First-principles data

| crystal | functional | remark | result |
|---|---|---|---|
| cubic GaAs(100) covered by cubic GeTe(100), lattice match 2 | r2SCAN+rVV10 | - | interface separation energy 0.989 J/m²; shortest distance across the interface 2.45 Å; dipole potential step across the interface -0.514 eV |
| rhombohedral CsICl2(01-12) with a cubic HfW2(111) overlayer | r2SCAN+rVV10 with HSE06 band edges | this method failed a lab check: a barrier's change between two metals on one substrate | Schottky barrier to the conduction band 2.01 eV; Schottky barrier to the valence band 1.20 eV |
| 4H SiC(11-20) covered by orthorhombic NiGe(001) | r2SCAN+rVV10 | this method failed a lab check: work of separation | interface separation energy 2.50 J/m² |
| monoclinic SrNb2O6(010) with a fcc Cu(110) overlayer | r2SCAN+rVV10 with HSE06 band edges | this method failed a lab check: a barrier's change between two metals on one substrate | Schottky barrier to the conduction band 0.332 eV; Schottky barrier to the valence band 4.18 eV |